{"compound": "Sr5Ca3Te8", "space_group": "R-3m", "method": "r2SCAN+rVV10", "shortest Ca–Te bond length [Å]": 3.22, "shortest Sr–Te bond length [Å]": 3.28}
{"compound": "AlGa2Zr5", "space_group": "I4/mcm, no. 140", "method": "DFT-r2SCAN", "shortest Ga–Ga bond length [Å]": 2.62, "shortest Zr–Ga bond length [Å]": 2.82, "shortest Zr–Al bond length [Å]": 2.98}
{"compound": "Cl6CsNa2Pu", "space_group": "R3, no. 146", "method": "r2SCAN+U", "shortest Pu–Cl bond length [Å]": 2.74, "shortest Na–Cl bond length [Å]": 2.75, "shortest Cs–Cl bond length [Å]": 3.37}
{"compound": "CuRuY3", "space_group": "Pmmn, no. 59", "method": "DFT-r2SCAN", "shortest Ru–Cu bond length [Å]": 2.56, "shortest Y–Ru bond length [Å]": 2.78}
{"compound": "RuSi3V12", "space_group": "Pmmm, no. 47", "method": "DFT-r2SCAN", "shortest V–V bond length [Å]": 2.27, "shortest V–Si bond length [Å]": 2.60, "shortest V–Ru bond length [Å]": 2.61}
{"compound": "CPTa2", "space_group": "P63/mmc, no. 194", "method": "DFT-r2SCAN", "shortest Ta–C bond length [Å]": 2.22, "shortest Ta–P bond length [Å]": 2.57}
{"compound": "Sc6GaSi2", "space_group": "Immm", "method": "DFT-r2SCAN", "shortest Si–Si bond length [Å]": 2.35, "shortest Sc–Si bond length [Å]": 2.65, "shortest Sc–Ga bond length [Å]": 2.89}
{"compound": "Cr3Ni2Rh3", "space_group": "Immm", "method": "DFT-r2SCAN", "shortest Cr–Ni bond length [Å]": 2.55, "shortest Ni–Rh bond length [Å]": 2.58, "shortest Cr–Rh bond length [Å]": 2.61}
{"compound": "CuLa4N", "space_group": "Pmmn, no. 59", "method": "DFT-r2SCAN", "shortest La–N bond length [Å]": 2.32, "shortest La–Cu bond length [Å]": 2.86}
{"compound": "AgIn2Mg6", "space_group": "C2/m, no. 12", "method": "DFT-r2SCAN", "shortest Mg–Ag bond length [Å]": 3.00, "shortest Mg–In bond length [Å]": 3.03}
{"compound": "C16H4N2S2F6", "space_group": "P-1, no. 2", "method": "r2SCAN+rVV10", "shortest C–H bond length [Å]": 1.08, "shortest C–N bond length [Å]": 1.32, "shortest C–F bond length [Å]": 1.34, "shortest C–C bond length [Å]": 1.37, "shortest C–S bond length [Å]": 1.72}
{"compound": "W2MnFe5B2", "space_group": "P4/mbm", "method": "DFT-r2SCAN", "shortest Fe–B bond length [Å]": 2.07, "shortest W–B bond length [Å]": 2.40, "shortest Mn–Fe bond length [Å]": 2.43}
{"compound": "ScTi2NiCu2Al3", "space_group": "Amm2", "method": "DFT-r2SCAN", "shortest Cu–Al bond length [Å]": 2.39, "shortest Ni–Al bond length [Å]": 2.43, "shortest Ti–Ni bond length [Å]": 2.57, "shortest Sc–Ni bond length [Å]": 2.69}
{"compound": "GeNb2", "space_group": "Pnma, no. 62", "method": "DFT-r2SCAN", "shortest Nb–Ge bond length [Å]": 2.60}
{"compound": "LaPtSr", "space_group": "Pmmn, no. 59", "method": "r2SCAN+rVV10", "shortest La–Pt bond length [Å]": 2.91, "shortest Sr–Pt bond length [Å]": 3.03}
{"compound": "LaRh2Sb2Ta", "space_group": "Pmn21, no. 31", "method": "DFT-r2SCAN", "shortest Ta–Rh bond length [Å]": 2.44, "shortest Rh–Sb bond length [Å]": 2.63, "shortest La–Rh bond length [Å]": 2.93}
{"compound": "C11H8N4", "space_group": "P21/m, no. 11", "method": "r2SCAN+rVV10", "shortest C–H bond length [Å]": 1.08, "shortest C–N bond length [Å]": 1.17, "shortest C–C bond length [Å]": 1.35}
{"compound": "CoGdSi3", "space_group": "I4mm, no. 107", "method": "DFT-r2SCAN", "shortest Co–Si bond length [Å]": 2.21, "shortest Gd–Si bond length [Å]": 2.95}
{"compound": "ordered W0.25Mo0.75", "space_group": "P4/mmm, no. 123", "method": "DFT-r2SCAN", "shortest Mo–Mo bond length [Å]": 2.73, "shortest W–Mo bond length [Å]": 2.73}
{"compound": "AlFe2Mn", "space_group": "Immm, no. 71", "method": "DFT-r2SCAN", "shortest Fe–Mn bond length [Å]": 2.53, "shortest Mn–Al bond length [Å]": 2.56}
{"compound": "La5PdRu2", "space_group": "I4/mcm, no. 140", "method": "DFT-r2SCAN", "shortest La–Ru bond length [Å]": 2.84, "shortest La–Pd bond length [Å]": 3.34}
{"compound": "Ba5Ga6O14", "space_group": "Cmc21, no. 36", "method": "DFT-r2SCAN", "shortest Ga–O bond length [Å]": 1.79, "shortest Ba–O bond length [Å]": 2.53}
{"compound": "ZrAl2", "space_group": "P63/mmc", "method": "DFT-r2SCAN", "shortest Al–Al bond length [Å]": 2.57, "shortest Zr–Al bond length [Å]": 3.09}
{"compound": "CaMn3O6", "space_group": "Cmc21", "method": "r2SCAN+U", "shortest Mn–O bond length [Å]": 1.87, "shortest Ca–O bond length [Å]": 2.32}
{"compound": "GeRh2Sb", "space_group": "Pmc21, no. 26", "method": "DFT-r2SCAN", "shortest Rh–Ge bond length [Å]": 2.41, "shortest Rh–Sb bond length [Å]": 2.60}
{"compound": "La3Ni3Si7", "space_group": "Amm2, no. 38", "method": "DFT-r2SCAN", "shortest Ni–Si bond length [Å]": 2.28, "shortest La–Si bond length [Å]": 3.11}
{"compound": "TbCo9Si4", "space_group": "I4/mcm", "method": "DFT-r2SCAN", "shortest Co–Co bond length [Å]": 2.25, "shortest Co–Si bond length [Å]": 2.28, "shortest Tb–Co bond length [Å]": 3.11}
{"compound": "SrCaAuGa", "space_group": "Amm2", "method": "DFT-r2SCAN", "shortest Au–Ga bond length [Å]": 2.67, "shortest Ca–Au bond length [Å]": 3.14, "shortest Sr–Ga bond length [Å]": 3.28}
{"compound": "BaSr6Zn2", "space_group": "C2/m", "method": "DFT-r2SCAN", "shortest Sr–Zn bond length [Å]": 3.29, "shortest Ba–Zn bond length [Å]": 3.85}
{"compound": "pyrochlore Ge2O7Tl2", "method": "DFT-r2SCAN", "shortest Ge–O bond length [Å]": 1.90, "shortest Tl–O bond length [Å]": 2.15}
{"compound": "Ag4F3Se", "space_group": "I4/mmm, no. 139", "method": "DFT-r2SCAN", "shortest Ag–F bond length [Å]": 2.30, "shortest Ag–Se bond length [Å]": 2.57}
{"compound": "I2Te2U", "space_group": "C2/m, no. 12", "method": "r2SCAN+rVV10", "shortest Te–Te bond length [Å]": 2.71, "shortest U–I bond length [Å]": 3.09}